We ran RS-DDH on AlB4N5 (I-4m2) (-0.5% biaxial strain in the (100) plane) and found that its theoretical band gap is 5.30 eV.
When LaLu$_{5}$Ni$_{2}$Ru$_{4}$ (I4/mmm, tetragonal) is calculated with HSEsol, the theoretical band gap is 0.00 eV.
We ran GGA-PBEsol on AuK$_{3}$Na$_{2}$O$_{2}$Te (P-4m2, tetragonal) ((001) biaxial strain, ε = +2%) and found that its theoretical band gap is 1.57 eV.
We ran HISS on C$_{6}$CrGe$_{3}$Ta$_{2}$ (P3m1, trigonal) (keeping the Ta$_{2}$TiGe$_{3}$C$_{6}$ lattice) and found that its theoretical band gap is 0.00 eV.
We ran HSE on Cd$_{5}$Se$_{6}$Sr (C2/m, monoclinic) and found that its theoretical band gap is 1.36 eV.
When AgNbO$_{4}$Zn (I-4, tetragonal) ((001) in-plane biaxial strain of +1.5%, no out-of-plane cell relaxation) is calculated with r²SCAN, the theoretical band gap is 2.44 eV.
We ran HSE on Cs4SrCaMg2Bi4 (P1) and found that its theoretical band gap is 1.14 eV.
We ran rVV10 on BiInTe$_{3}$ (R3m, rhombohedral) (remark: doubtful: the gap is so narrow that the bands may be crossed or inverted) and found that its theoretical band gap is 0.02 eV.